r2SCAN+rVV10 run on EuH₂O₅P₂ (space group Amm2) finished: theoretical density = 3.70 g cm⁻³, decomposition energy ΔEd (compound minus competing phases) = 103 meV per atom, atomization energy per atom = 4.93 eV per atom
PBE run on Cu₄Si₄Ta₅ (space group I4/m) finished: theoretical density = 11.25 g cm⁻³, decomposition energy ΔEd (compound minus competing phases) = -43 meV per atom, atomization energy per atom = 6.06 eV per atom, DOS at EF = 0.28 per eV per atom
r2SCAN run on AsHfTi (space group Pnma) finished: theoretical density = 9.64 g cm⁻³, atomization energy per atom = 5.63 eV per atom, DOS at EF = 0.694 per eV per atom
r2SCAN run on GdIr₄Zn (space group P-6m2) finished: theoretical density = 16.10 g cm⁻³, atomization energy per atom = 6.13 eV per atom, DOS at EF = 0.66 per eV per atom
PBE run on AlLa₃ (space group P4/mmm) finished: theoretical density = 5.70 g cm⁻³, decomposition energy ΔEd (compound minus competing phases) = 48 meV per atom, atomization energy per atom = 4.19 eV per atom, DOS at EF = 1.31 per eV per atom; vs measured: AlLa3 (hexagonal, P63/mmc): density = 5.971 g/cm³ (X-ray density)
r2SCAN+rVV10 run on Bi2Sn5I10 (space group R-3m) finished: theoretical density = 5.54 g cm⁻³
r2SCAN run on Al₂LiNi (space group Fm-3m) finished: theoretical density = 4.00 g cm⁻³, decomposition energy ΔEd (compound minus competing phases) = -17 meV per atom, atomization energy per atom = 3.83 eV per atom, DOS at EF = 0.24 per eV per atom
r2SCAN run on ScTaVB6 (space group P-6m2), no spin finished: theoretical density = 7.11 g cm⁻³, atomization energy per atom = 6.82 eV per atom, DOS at EF = 0.28 per eV per atom
r2SCAN run on CuGe₂MnTh (space group I-4m2) finished: theoretical density = 9.02 g cm⁻³, atomization energy per atom = 4.69 eV per atom, DOS at EF = 0.37 per eV per atom
r2SCAN run on GeMg₂Ni₃O₈ (space group R3m) finished: theoretical density = 5.05 g cm⁻³, decomposition energy ΔEd (compound minus competing phases) = 83 meV per atom, atomization energy per atom = 4.91 eV per atom, DOS at EF = 0.24 per eV per atom
optB86b-vdW run on BaBi₄Se₃Te₄ (space group P-3m1) finished: theoretical density = 7.16 g cm⁻³, decomposition energy ΔEd (compound minus competing phases) = 17 meV per atom
r2SCAN run on KNiPd4As3 (space group Cmcm) finished: theoretical density = 7.73 g cm⁻³, atomization energy per atom = 3.84 eV per atom, DOS at EF = 0.473 per eV per atom
HSE06 run on Lu₂S₄Th (space group P2/m) finished: theoretical density = 7.09 g cm⁻³
r2SCAN run on CuF₄K (space group I4/mcm) finished: theoretical density = 3.60 g cm⁻³, atomization energy per atom = 3.57 eV per atom
r2SCAN+U+rVV10 run on B₂Co₂O₅ (space group P-1) finished: theoretical density = 4.20 g cm⁻³, decomposition energy ΔEd (compound minus competing phases) = 29 meV per atom
r2SCAN run on K₂O₄S (space group P-3m1) finished: theoretical density = 2.59 g cm⁻³, decomposition energy ΔEd (compound minus competing phases) = 27 meV per atom, atomization energy per atom = 4.31 eV per atom; vs measured: K2O4S (c,II (α)): density = 2.663 g/cm³ (291 K)
r2SCAN run on AgCs₄HgO₄ (space group Cmmm) finished: theoretical density = 5.43 g cm⁻³, decomposition energy ΔEd (compound minus competing phases) = 49 meV per atom, atomization energy per atom = 2.76 eV per atom, DOS at EF = 0.34 per eV per atom
r2SCAN+U run on Co₃H₂O₁₀P₂ (space group P-1) finished: theoretical density = 3.92 g cm⁻³
PBE run on AlFeH₆Na (space group F-43m) finished: theoretical density = 2.41 g cm⁻³, decomposition energy ΔEd (compound minus competing phases) = 181 meV per atom, atomization energy per atom = 2.50 eV per atom, DOS at EF = 0.21 per eV per atom
r2SCAN run on LuNTa (space group P4/nmm) finished: theoretical density = 13.32 g cm⁻³, decomposition energy ΔEd (compound minus competing phases) = 129 meV per atom, atomization energy per atom = 6.94 eV per atom, DOS at EF = 0.61 per eV per atom
PBE run on PdSbSr (space group Pnma) finished: theoretical density = 6.91 g cm⁻³, decomposition energy ΔEd (compound minus competing phases) = 12 meV per atom, atomization energy per atom = 3.56 eV per atom, DOS at EF = 0.57 per eV per atom
r2SCAN run on I₃RbSb₂Sr₄ (space group R-3m) finished: theoretical density = 4.20 g cm⁻³, decomposition energy ΔEd (compound minus competing phases) = 4 meV per atom, atomization energy per atom = 3.29 eV per atom
r2SCAN run on SrAlSiN3 (space group P21) finished: theoretical density = 4.19 g cm⁻³, decomposition energy ΔEd (compound minus competing phases) = 6 meV per atom, atomization energy per atom = 5.54 eV per atom; vs measured: SrAlSiN3 (orthorhombic, Cmc21): density = 4.145 g/cm³ (calculated from X-ray cell)
r2SCAN+rVV10 run on AsLi₅Te (space group P6₃/mmc) finished: theoretical density = 3.01 g cm⁻³, decomposition energy ΔEd (compound minus competing phases) = 23 meV per atom, atomization energy per atom = 2.90 eV per atom
r2SCAN run on Ba₅Bi₂Cl₂O₉ (space group R-3m) finished: theoretical density = 5.51 g cm⁻³, decomposition energy ΔEd (compound minus competing phases) = 16 meV per atom, atomization energy per atom = 4.66 eV per atom
r2SCAN run on CrB-type NiZr finished: theoretical density = 7.52 g cm⁻³, atomization energy per atom = 5.63 eV per atom, DOS at EF = 0.49 per eV per atom; vs measured: cohesive energy = 5.88 eV per atom (B33 (CrB type))
r2SCAN run on ThRuTe (space group F-43m) finished: theoretical density = 10.27 g cm⁻³, atomization energy per atom = 5.67 eV per atom
PBE run on BrCrSe (space group I4₁md) finished: theoretical density = 4.86 g cm⁻³, atomization energy per atom = 3.35 eV per atom
PBE run on La₉Ni (space group Cmcm) finished: theoretical density = 6.35 g cm⁻³, decomposition energy ΔEd (compound minus competing phases) = 10 meV per atom, atomization energy per atom = 4.35 eV per atom, DOS at EF = 1.69 per eV per atom
r2SCAN+U run on Cl₂Fe (space group C2/m) finished: theoretical density = 3.06 g cm⁻³, decomposition energy ΔEd (compound minus competing phases) = -244 meV per atom; vs measured: Cl2Fe (lawrencite, R-3m): density = 3.16 g/cm³ (specific gravity)
r2SCAN run on Zr3C2N (space group Immm) finished: theoretical density = 6.77 g cm⁻³, decomposition energy ΔEd (compound minus competing phases) = -7 meV per atom, atomization energy per atom = 7.55 eV per atom, DOS at EF = 0.20 per eV per atom
r2SCAN+rVV10 run on AsCaK (space group F-43m) finished: theoretical density = 2.93 g cm⁻³, atomization energy per atom = 2.74 eV per atom